Relaxed structures from a DFT study of a Si vacancy near the interface of pseudomorphic Ge on Si(001)

They can include metastable forms and reference structures, such as a clean host or a free molecule. Learned potentials proposed many of the starting structures, and made any amorphous part.

A periodic cell (Ge120Si119), relaxed in r2SCAN:
239
Lattice="12.174 0 0 0 12.174 0 0 0 33.8162" pbc="T T T"
Ge 7.912 0.609 0.711
Ge 11.563 1.827 0.711
Ge 3.044 3.045 0.71
Ge 6.696 4.262 0.711
Ge 10.345 5.479 0.711
Ge 1.826 6.697 0.711
Ge 5.479 7.915 0.709
Ge 9.128 9.13 0.709
Ge 0.608 10.349 0.711
Ge 4.262 11.566 0.711
Ge 12.172 0 2.179
Ge 3.652 1.219 2.179
Ge 7.303 2.436 2.178
Ge 10.954 3.653 2.179
Ge 2.435 4.87 2.179
Ge 6.088 6.09 2.179
Ge 9.737 7.306 2.179
Ge 1.216 8.523 2.179
Ge 4.869 9.74 2.179
Ge 8.519 10.955 2.179
Ge 1.825 0.609 3.639
Ge 5.479 1.826 3.641
Ge 9.128 3.044 3.641
Ge 0.608 4.262 3.639
Ge 4.262 5.479 3.64
Ge 7.913 6.698 3.644
Ge 11.563 7.914 3.64
Ge 3.043 9.131 3.64
Ge 6.694 10.346 3.644
Ge 10.345 11.566 3.64
Ge 6.087 0.001 5.107
Ge 9.736 1.218 5.106
Ge 1.216 2.435 5.102
Ge 4.87 3.652 5.105
Ge 8.52 4.87 5.107
Ge 12.171 6.087 5.104
Ge 3.652 7.304 5.105
Ge 7.303 8.522 5.113
Ge 10.954 9.741 5.105
Ge 2.435 10.957 5.104
Ge 7.911 0.61 6.573
Ge 11.563 1.829 6.566
Ge 3.043 3.041 6.566
Ge 6.696 4.26 6.573
Ge 10.345 5.48 6.569
Ge 1.825 6.695 6.566
Ge 5.476 7.907 6.575
Ge 9.13 9.137 6.574
Ge 0.607 10.349 6.566
Ge 4.261 11.564 6.569
Ge -0.001 0.004 8.029
Ge 3.651 1.217 8.033
Ge 7.303 2.435 8.041
Ge 10.955 3.653 8.033
Ge 2.433 4.866 8.029
Ge 6.081 6.079 8.044
Ge 9.735 7.306 8.034
Ge 1.216 8.522 8.028
Ge 4.871 9.738 8.034
Ge 8.525 10.965 8.044
Ge 1.822 0.609 9.495
Ge 5.473 1.825 9.502
Ge 9.133 3.044 9.502
Ge 0.61 4.261 9.495
Ge 4.251 5.465 9.506
Ge 7.91 6.697 9.502
Ge 11.564 7.915 9.491
Ge 3.042 9.129 9.491
Ge 6.696 10.346 9.502
Ge 10.355 11.578 9.505
Ge 9.757 1.233 10.981
Ge 1.216 2.435 10.964
Ge 4.849 3.635 10.982
Ge 8.521 4.871 10.964
Ge 0.004 6.089 10.954
Ge 3.646 7.302 10.957
Ge 7.303 8.522 10.971
Ge 10.959 9.741 10.957
Ge 2.427 10.955 10.955
Ge 6.085 12.172 10.964
Ge 7.92 0.606 12.418
Ge 6.686 4.263 12.417
Ge 10.36 5.477 12.42
Ge 1.825 6.7 12.424
Ge 5.464 7.918 12.425
Ge 9.142 9.125 12.425
Ge 0.607 10.343 12.424
Ge 4.246 11.566 12.42
Ge 11.584 1.853 12.46
Ge 3.021 3.015 12.46
Ge 3.613 1.168 13.936
Ge 7.303 2.434 13.868
Ge 10.991 3.699 13.934
Ge 2.431 4.876 13.895
Ge 6.082 6.091 13.879
Ge 9.772 7.301 13.887
Ge 1.216 8.521 13.898
Ge 4.834 9.743 13.887
Ge 8.524 10.951 13.879
Ge 0.001 12.166 13.896
Ge 5.474 1.817 15.325
Ge 9.132 3.052 15.325
Ge 4.259 5.478 15.346
Ge 7.929 6.69 15.308
Ge 6.676 10.353 15.308
Ge 10.348 11.564 15.348
Ge 1.786 0.517 15.433
Ge 0.645 4.347 15.429
Ge 11.585 7.912 15.383
Ge 3.022 9.129 15.383
Ge 7.302 8.521 16.737
Ge 9.718 1.22 16.787
Ge 1.216 2.434 16.806
Ge 4.888 3.649 16.787
Ge 8.558 4.884 16.785
Ge 3.646 7.296 16.837
Ge 10.96 9.745 16.837
Ge 6.048 12.159 16.785
Ge 0.132 6.227 16.982
Ge 2.299 10.81 16.988
Si 7.884 0.602 18.18
Si 11.552 1.813 18.183
Si 3.055 3.056 18.183
Si 6.722 4.268 18.18
Si 10.383 5.51 18.199
Si 5.517 7.91 18.153
Si 9.087 9.134 18.152
Si 4.223 11.533 18.2
Si 1.967 6.971 18.51
Si 0.46 10.066 18.52
Si 3.637 1.212 19.536
Si 7.303 2.436 19.532
Si 10.97 3.658 19.536
Si 2.478 4.906 19.537
Si 6.114 6.093 19.527
Si 9.749 7.35 19.519
Si 4.859 9.695 19.522
Si 8.493 10.952 19.527
Si 12.129 12.138 19.54
Si 11.675 8.172 20.604
Si 2.934 8.882 20.613
Si 1.8 0.578 20.872
Si 5.476 1.81 20.884
Si 9.131 3.061 20.883
Si 0.634 4.294 20.871
Si 4.311 5.441 20.906
Si 7.934 6.715 20.889
Si 6.674 10.332 20.889
Si 10.296 11.606 20.907
Si 0.048 6.25 22.068
Si 2.389 10.8 22.073
Si 1.217 2.437 22.227
Si 8.539 4.892 22.236
Si 3.666 7.293 22.196
Si 7.304 8.523 22.245
Si 10.943 9.755 22.195
Si 6.069 12.154 22.237
Si 9.709 1.249 22.258
Si 4.899 3.625 22.257
Si 10.406 5.557 23.505
Si 1.829 6.71 23.546
Si 0.606 10.337 23.546
Si 4.204 11.492 23.508
Si 7.89 0.611 23.605
Si 11.565 1.84 23.589
Si 3.044 3.034 23.589
Si 6.718 4.262 23.605
Si 5.474 7.915 23.582
Si 9.136 9.132 23.582
Si 3.632 1.169 24.904
Si 10.977 3.705 24.902
Si 2.425 4.878 24.924
Si 6.083 6.089 24.945
Si 9.751 7.312 24.936
Si 1.217 8.524 24.928
Si 4.858 9.735 24.936
Si 8.525 10.957 24.945
Si 0.009 12.17 24.925
Si 7.304 2.437 24.965
Si 1.823 0.602 26.3
Si 5.458 1.805 26.285
Si 9.151 3.069 26.284
Si 0.612 4.271 26.3
Si 4.25 5.481 26.296
Si 7.918 6.699 26.297
Si 11.573 7.918 26.302
Si 3.036 9.129 26.302
Si 6.691 10.348 26.297
Si 10.359 11.566 26.297
Si 9.755 1.231 27.649
Si 4.853 3.642 27.649
Si 1.217 2.437 27.658
Si 8.522 4.874 27.663
Si 0.001 6.092 27.668
Si 3.648 7.304 27.667
Si 7.304 8.523 27.661
Si 10.96 9.742 27.667
Si 2.433 10.954 27.668
Si 6.086 12.172 27.664
Si 7.921 0.618 29.013
Si 11.57 1.829 29.028
Si 3.038 3.043 29.028
Si 6.688 4.255 29.013
Si 10.347 5.482 29.03
Si 1.825 6.697 29.034
Si 5.478 7.912 29.026
Si 9.13 9.134 29.026
Si 0.609 10.349 29.035
Si 4.261 11.564 29.03
Si 0.001 0.003 30.395
Si 3.651 1.218 30.393
Si 7.304 2.436 30.385
Si 10.956 3.655 30.393
Si 2.433 4.869 30.395
Si 6.084 6.082 30.385
Si 9.738 7.308 30.393
Si 1.217 8.523 30.398
Si 4.87 9.738 30.393
Si 8.524 10.965 30.385
Si 1.827 0.61 31.761
Si 5.479 1.827 31.755
Si 9.128 3.045 31.755
Si 0.607 4.262 31.761
Si 4.261 5.478 31.758
Si 7.91 6.694 31.753
Si 11.563 7.915 31.761
Si 3.045 9.131 31.761
Si 6.698 10.352 31.753
Si 10.347 11.568 31.758
Si 6.087 0.001 33.117
Si 9.737 1.219 33.118
Si 1.216 2.436 33.12
Si 4.87 3.653 33.118
Si 8.52 4.871 33.117
Si 12.172 6.088 33.121
Si 3.652 7.304 33.119
Si 7.303 8.523 33.113
Si 10.955 9.741 33.119
Si 2.435 10.957 33.12

A periodic cell (Ge120Si119, charge +2), relaxed in r2SCAN:
239
Lattice="12.174 0 0 0 12.174 0 0 0 33.8162" pbc="T T T"
Ge 7.907 0.614 0.7
Ge 11.558 1.832 0.701
Ge 3.036 3.049 0.701
Ge 6.69 4.267 0.701
Ge 10.344 5.485 0.702
Ge 1.824 6.703 0.701
Ge 5.477 7.921 0.701
Ge 9.13 9.138 0.7
Ge 0.606 10.354 0.701
Ge 4.256 11.571 0.7
Ge 12.169 0.007 2.167
Ge 3.646 1.224 2.167
Ge 7.299 2.442 2.167
Ge 10.951 3.659 2.168
Ge 2.43 4.878 2.168
Ge 6.084 6.096 2.168
Ge 9.738 7.314 2.168
Ge 1.216 8.531 2.168
Ge 4.867 9.749 2.168
Ge 8.519 10.964 2.168
Ge 1.821 0.614 3.621
Ge 5.473 1.831 3.618
Ge 9.125 3.049 3.618
Ge 0.604 4.267 3.619
Ge 4.258 5.485 3.619
Ge 7.912 6.704 3.619
Ge 11.566 7.92 3.621
Ge 3.044 9.138 3.622
Ge 6.696 10.354 3.621
Ge 10.345 11.57 3.622
Ge 6.085 0.009 5.089
Ge 9.734 1.225 5.088
Ge 1.212 2.443 5.089
Ge 4.864 3.66 5.086
Ge 8.519 4.877 5.087
Ge 12.172 6.094 5.09
Ge 3.653 7.313 5.09
Ge 7.304 8.53 5.09
Ge 10.958 9.746 5.09
Ge 2.433 10.966 5.09
Ge 7.91 0.615 6.546
Ge 11.56 1.83 6.542
Ge 3.04 3.047 6.541
Ge 6.692 4.266 6.537
Ge 10.345 5.485 6.54
Ge 1.828 6.702 6.541
Ge 5.481 7.918 6.545
Ge 9.133 9.136 6.543
Ge 0.61 10.354 6.547
Ge 4.261 11.572 6.544
Ge 12.172 0.009 8.015
Ge 3.651 1.226 8.015
Ge 7.298 2.446 8.014
Ge 10.948 3.658 8.013
Ge 2.435 4.877 8.013
Ge 6.088 6.089 8.015
Ge 9.738 7.31 8.016
Ge 1.22 8.527 8.016
Ge 4.871 9.748 8.014
Ge 8.524 10.963 8.013
Ge 1.827 0.613 9.47
Ge 5.477 1.835 9.474
Ge 9.121 3.058 9.47
Ge 0.606 4.266 9.459
Ge 4.266 5.474 9.468
Ge 7.914 6.697 9.471
Ge 11.566 7.92 9.468
Ge 3.049 9.133 9.47
Ge 6.699 10.353 9.469
Ge 10.347 11.574 9.472
Ge 6.098 0.008 10.936
Ge 9.726 1.231 10.934
Ge 1.214 2.446 10.933
Ge 12.172 6.088 10.934
Ge 3.663 7.303 10.934
Ge 7.297 8.526 10.937
Ge 10.963 9.749 10.938
Ge 2.433 10.959 10.938
Ge 4.865 3.654 10.956
Ge 8.519 4.88 10.956
Ge 7.919 0.614 12.41
Ge 11.554 1.858 12.377
Ge 3.034 3.04 12.403
Ge 6.694 4.266 12.415
Ge 10.355 5.493 12.403
Ge 1.836 6.674 12.374
Ge 5.475 7.917 12.406
Ge 9.129 9.137 12.387
Ge 0.611 10.354 12.403
Ge 4.268 11.57 12.389
Ge 12.15 0.034 13.831
Ge 1.242 8.499 13.832
Ge 3.638 1.2 13.864
Ge 7.297 2.43 13.88
Ge 10.951 3.665 13.874
Ge 2.433 4.867 13.873
Ge 6.09 6.102 13.88
Ge 9.752 7.333 13.866
Ge 4.87 9.757 13.864
Ge 8.527 10.949 13.866
Ge 1.802 0.574 15.318
Ge 5.452 1.824 15.326
Ge 9.136 3.027 15.333
Ge 0.607 4.267 15.336
Ge 4.252 5.506 15.332
Ge 7.937 6.708 15.324
Ge 11.59 7.963 15.318
Ge 3.013 9.182 15.323
Ge 6.697 10.353 15.33
Ge 10.383 11.524 15.327
Ge 9.715 1.165 16.781
Ge 1.182 2.401 16.782
Ge 4.847 3.664 16.782
Ge 8.538 4.868 16.782
Ge 0.029 6.132 16.782
Ge 3.673 7.368 16.78
Ge 7.431 8.568 16.786
Ge 11.366 9.869 16.836
Ge 2.03 10.838 16.83
Ge 5.959 12.138 16.786
Si 7.852 0.57 18.172
Si 11.597 1.624 18.204
Si 2.996 3.1 18.175
Si 6.694 4.266 18.173
Si 10.392 5.434 18.174
Si 1.791 6.911 18.203
Si 5.538 7.961 18.171
Si 9.352 9.179 18.153
Si 4.039 11.525 18.153
Si 3.599 1.236 19.516
Si 7.291 2.422 19.516
Si 10.987 3.552 19.51
Si 2.398 4.981 19.51
Si 6.094 6.108 19.516
Si 9.787 7.296 19.517
Si 1.119 8.836 19.542
Si 4.837 9.767 19.519
Si 8.551 10.937 19.519
Si 0.092 11.871 19.541
Si 1.81 0.585 20.895
Si 5.457 1.82 20.866
Si 9.134 3.027 20.869
Si 0.606 4.267 20.87
Si 4.252 5.505 20.869
Si 7.929 6.711 20.866
Si 11.578 7.947 20.896
Si 3.02 9.162 20.896
Si 6.694 10.353 20.863
Si 10.368 11.544 20.896
Si 6.09 0.004 22.232
Si 9.75 1.217 22.241
Si 1.207 2.439 22.236
Si 4.856 3.659 22.219
Si 8.528 4.872 22.219
Si 0.003 6.094 22.237
Si 3.635 7.315 22.24
Si 7.294 8.527 22.232
Si 10.927 9.732 22.283
Si 2.458 10.973 22.283
Si 7.917 0.611 23.593
Si 11.565 1.837 23.604
Si 3.043 3.043 23.592
Si 6.693 4.266 23.575
Si 10.343 5.489 23.592
Si 1.821 6.696 23.605
Si 5.469 7.921 23.594
Si 9.102 9.131 23.623
Si 0.606 10.353 23.61
Si 4.284 11.575 23.624
Si 7.301 2.445 24.948
Si 6.081 6.087 24.948
Si 12.171 0.008 24.966
Si 3.657 1.229 24.967
Si 10.951 3.665 24.959
Si 2.431 4.867 24.959
Si 9.725 7.303 24.966
Si 1.212 8.524 24.966
Si 4.875 9.74 24.971
Si 8.508 10.966 24.971
Si 1.827 0.616 26.321
Si 5.482 1.838 26.322
Si 9.124 3.053 26.315
Si 0.605 4.266 26.32
Si 4.26 5.479 26.315
Si 7.901 6.695 26.322
Si 11.557 7.916 26.321
Si 3.041 9.133 26.322
Si 6.692 10.354 26.335
Si 10.342 11.574 26.322
Si 6.08 0.01 27.685
Si 9.732 1.227 27.679
Si 1.213 2.441 27.681
Si 4.868 3.66 27.684
Si 8.513 4.873 27.683
Si 12.168 6.092 27.681
Si 3.65 7.306 27.678
Si 7.301 8.524 27.685
Si 10.95 9.745 27.68
Si 2.432 10.962 27.68
Si 7.908 0.617 29.042
Si 11.559 1.833 29.039
Si 3.039 3.05 29.041
Si 6.691 4.266 29.046
Si 10.342 5.483 29.04
Si 1.823 6.7 29.039
Si 5.474 7.916 29.042
Si 9.128 9.134 29.042
Si 0.604 10.354 29.038
Si 4.255 11.573 29.042
Si 12.167 0.006 30.398
Si 3.645 1.224 30.402
Si 7.298 2.44 30.405
Si 10.95 3.658 30.401
Si 2.43 4.876 30.401
Si 6.083 6.094 30.405
Si 9.736 7.31 30.402
Si 1.214 8.528 30.398
Si 4.865 9.745 30.399
Si 8.517 10.963 30.399
Si 1.819 0.615 31.76
Si 5.471 1.831 31.762
Si 9.125 3.049 31.763
Si 0.603 4.267 31.761
Si 4.256 5.484 31.763
Si 7.911 6.702 31.763
Si 11.564 7.919 31.76
Si 3.04 9.137 31.759
Si 6.692 10.353 31.759
Si 10.343 11.571 31.759
Si 6.081 0.006 33.116
Si 9.733 1.223 33.116
Si 1.21 2.441 33.116
Si 4.863 3.659 33.118
Si 8.517 4.877 33.118
Si 12.17 6.094 33.117
Si 3.648 7.313 33.117
Si 7.301 8.531 33.117
Si 10.954 9.746 33.115
Si 2.429 10.964 33.115

A periodic cell (Ge120Si119, charge +2), relaxed in r2SCAN:
239
Lattice="12.174 0 0 0 12.174 0 0 0 33.8162" pbc="T T T"
Ge 7.911 0.605 0.702
Ge 11.565 1.822 0.702
Ge 3.044 3.04 0.702
Ge 6.697 4.258 0.701
Ge 10.35 5.475 0.701
Ge 1.826 6.691 0.701
Ge 5.476 7.908 0.7
Ge 9.128 9.125 0.7
Ge 0.605 10.343 0.701
Ge 4.257 11.56 0.701
Ge 3.65 1.215 2.168
Ge 7.304 2.433 2.168
Ge 10.958 3.651 2.169
Ge 2.436 4.868 2.169
Ge 6.087 6.086 2.168
Ge 9.739 7.301 2.168
Ge 1.215 8.518 2.168
Ge 4.866 9.735 2.167
Ge 8.519 10.953 2.167
Ge 12.172 12.17 2.168
Ge 1.825 0.604 3.62
Ge 5.478 1.823 3.619
Ge 9.132 3.041 3.619
Ge 0.612 4.257 3.622
Ge 4.264 5.476 3.622
Ge 7.915 6.692 3.621
Ge 11.566 7.908 3.622
Ge 3.041 9.125 3.621
Ge 6.693 10.342 3.619
Ge 10.345 11.56 3.619
Ge 9.739 1.215 5.086
Ge 1.218 2.431 5.09
Ge 4.873 3.651 5.09
Ge 8.524 4.867 5.09
Ge 0.004 6.084 5.09
Ge 3.652 7.303 5.09
Ge 7.305 8.52 5.089
Ge 10.954 9.736 5.088
Ge 2.433 10.954 5.088
Ge 6.084 12.171 5.086
Ge 7.913 0.604 6.537
Ge 11.565 1.823 6.541
Ge 3.048 3.04 6.542
Ge 6.701 4.256 6.545
Ge 10.353 5.473 6.544
Ge 1.83 6.691 6.547
Ge 5.481 7.91 6.544
Ge 9.13 9.126 6.546
Ge 0.606 10.342 6.543
Ge 4.261 11.559 6.542
Ge 3.655 1.214 8.013
Ge 7.308 2.427 8.014
Ge 10.958 3.647 8.016
Ge 2.44 4.865 8.016
Ge 6.09 6.085 8.013
Ge 9.744 7.301 8.012
Ge 1.218 8.52 8.015
Ge 4.871 9.737 8.015
Ge 8.518 10.958 8.013
Ge 12.168 12.17 8.012
Ge 1.826 0.603 9.459
Ge 5.487 1.811 9.468
Ge 9.134 3.034 9.472
Ge 0.612 4.257 9.468
Ge 4.269 5.47 9.471
Ge 7.918 6.691 9.469
Ge 11.567 7.912 9.472
Ge 3.047 9.124 9.47
Ge 6.697 10.347 9.474
Ge 10.341 11.569 9.47
Ge 1.218 2.425 10.933
Ge 4.883 3.639 10.934
Ge 8.517 4.864 10.936
Ge 0.008 6.087 10.937
Ge 3.653 7.297 10.937
Ge 7.317 8.519 10.936
Ge 10.946 9.743 10.933
Ge 2.434 10.957 10.932
Ge 9.738 1.218 10.956
Ge 6.086 12.165 10.956
Ge 7.914 0.603 12.416
Ge 11.575 1.829 12.403
Ge 3.056 3.01 12.374
Ge 6.695 4.254 12.406
Ge 10.348 5.474 12.387
Ge 1.831 6.69 12.403
Ge 5.488 7.907 12.389
Ge 9.139 9.126 12.41
Ge 0.601 10.369 12.377
Ge 4.254 11.551 12.403
Ge 2.461 4.835 13.83
Ge 1.196 8.545 13.83
Ge 12.171 0.002 13.874
Ge 3.653 1.204 13.873
Ge 7.309 2.439 13.88
Ge 10.971 3.67 13.864
Ge 6.089 6.094 13.864
Ge 9.746 7.286 13.865
Ge 4.858 9.711 13.863
Ge 8.518 10.941 13.88
Ge 1.827 0.603 15.338
Ge 5.471 1.843 15.332
Ge 9.158 3.044 15.325
Ge 0.636 4.298 15.318
Ge 4.232 5.519 15.322
Ge 7.917 6.69 15.331
Ge 11.603 7.861 15.326
Ge 3.022 9.084 15.318
Ge 6.673 10.335 15.327
Ge 10.358 11.536 15.334
Ge 6.068 0.001 16.782
Ge 9.758 1.204 16.783
Ge 1.248 2.469 16.782
Ge 4.892 3.705 16.78
Ge 8.652 4.904 16.786
Ge 0.41 6.205 16.832
Ge 3.252 7.176 16.828
Ge 7.18 8.475 16.786
Ge 10.937 9.675 16.782
Ge 2.403 10.911 16.783
Si 7.914 0.602 18.174
Si 11.613 1.768 18.176
Si 3.01 3.249 18.204
Si 6.758 4.298 18.171
Si 10.572 5.516 18.153
Si 5.26 7.863 18.153
Si 9.073 9.08 18.173
Si 0.646 10.129 18.205
Si 4.216 11.61 18.176
Si 3.618 1.319 19.51
Si 7.314 2.445 19.517
Si 11.007 3.631 19.517
Si 2.338 5.178 19.544
Si 6.058 6.104 19.52
Si 9.772 7.274 19.52
Si 1.317 8.198 19.543
Si 4.82 9.747 19.518
Si 8.512 10.933 19.517
Si 0.035 12.059 19.51
Si 1.827 0.603 20.87
Si 5.473 1.842 20.87
Si 9.15 3.047 20.867
Si 0.623 4.284 20.896
Si 4.241 5.5 20.897
Si 7.915 6.689 20.864
Si 11.59 7.879 20.897
Si 3.031 9.095 20.896
Si 6.679 10.331 20.867
Si 10.356 11.536 20.87
Si 9.75 1.208 22.219
Si 1.224 2.43 22.236
Si 4.854 3.652 22.241
Si 8.515 4.863 22.233
Si 7.311 8.515 22.233
Si 10.972 9.727 22.241
Si 2.429 10.949 22.236
Si 6.077 12.17 22.22
Si 12.147 6.068 22.285
Si 3.679 7.311 22.285
Si 7.914 0.603 23.576
Si 11.564 1.825 23.592
Si 3.041 3.033 23.605
Si 6.689 4.258 23.595
Si 10.322 5.467 23.625
Si 1.826 6.689 23.61
Si 5.505 7.913 23.625
Si 9.139 9.122 23.594
Si 0.612 10.347 23.605
Si 4.264 11.554 23.592
Si 7.302 2.424 24.948
Si 8.523 10.956 24.948
Si -0.001 0.001 24.959
Si 3.651 1.204 24.959
Si 10.946 3.638 24.967
Si 2.432 4.861 24.966
Si 6.095 6.077 24.972
Si 9.729 7.302 24.972
Si 1.219 8.518 24.966
Si 4.878 9.741 24.968
Si 1.826 0.603 26.321
Si 5.48 1.816 26.316
Si 9.122 3.031 26.323
Si 0.603 4.253 26.322
Si 4.261 5.47 26.323
Si 7.913 6.69 26.336
Si 11.564 7.91 26.322
Si 3.047 9.127 26.322
Si 6.704 10.35 26.322
Si 10.345 11.563 26.316
Si 9.734 1.209 27.684
Si 1.215 2.429 27.682
Si 4.87 3.643 27.679
Si 8.522 4.86 27.685
Si 12.171 6.082 27.68
Si 3.652 7.299 27.681
Si 7.301 8.521 27.685
Si 10.953 9.738 27.679
Si 2.434 10.952 27.682
Si 6.089 12.172 27.684
Si 7.912 0.603 29.047
Si 11.563 1.819 29.041
Si 3.044 3.037 29.04
Si 6.695 4.253 29.042
Si 10.348 5.471 29.043
Si 1.825 6.69 29.039
Si 5.476 7.91 29.043
Si 9.129 9.127 29.042
Si 0.606 10.344 29.04
Si 4.26 11.561 29.041
Si 3.651 1.213 30.402
Si 7.303 2.431 30.405
Si 10.957 3.647 30.402
Si 2.434 4.865 30.399
Si 6.085 6.083 30.399
Si 9.737 7.3 30.4
Si 1.214 8.517 30.399
Si 4.866 9.736 30.402
Si 8.519 10.951 30.405
Si 12.171 12.169 30.402
Si 1.824 0.604 31.762
Si 5.477 1.821 31.763
Si 9.131 3.039 31.763
Si 0.61 4.255 31.761
Si 4.26 5.474 31.76
Si 7.912 6.691 31.76
Si 11.564 7.908 31.76
Si 3.04 9.126 31.76
Si 6.692 10.342 31.762
Si 10.346 11.56 31.763
Si 9.738 1.214 33.119
Si 1.217 2.431 33.118
Si 4.869 3.65 33.117
Si 8.522 4.867 33.117
Si 0 6.083 33.115
Si 3.65 7.301 33.115
Si 7.302 8.517 33.116
Si 10.954 9.734 33.117
Si 2.431 10.952 33.117
Si 6.084 12.17 33.118
